| crystal | symmetry | case | theory | remark | result |
|---|---|---|---|---|---|
| 4H-carborundum | P63mc, #186 | Ti interstitial defect, 4H polytype, charge +4, atom: Ti with 6 C at 1.97 to 2.44 Å and 6 Si at 2.33 to 2.48 Å, part of the defect | DFT-r2SCAN | - | Ti Bader charge q (ground state) 1.54 e |
| bare Co(0001) | - | Ti atom (in C6H18N3Ti; bonded to 3 N, and to 2 Co of the surface) of the adsorbed product of the step Ti(NMe2)4 → Ti(NMe2)3* + NMe2*, coverage 1.19 per nm² | r2SCAN on r2SCAN+rVV10 geometries | the product may have lower forms | ground-state q_Bader(Ti) 1.82 e; final-state partial charge on Ti from Bader analysis, including the charge of the core hole 1.44 e; local spin moment ms(Ti) in the ground state -0.24 Bohr magnetons; site-resolved Ti spin moment after core-hole creation -1.68 Bohr magnetons; Bader electrons gained by the adsorbate upon core-hole creation (overestimates the charge transfer) 1.17 |